Simulation summary

Crystal & Space group & Theory & Density [g/cm³] & Mean distance to the nearest neighbour [Å] & Lattice constant a [Å] & Lattice constant c [Å] & Mean distance from the P site to its first shell of neighbours [Å] \\
\hline
Al$_{2}$InBP$_{4}$ & P3m1 & DFT-r2SCAN & 3.223 & 2.254 & 3.774 & 12.68 & 2.322 \\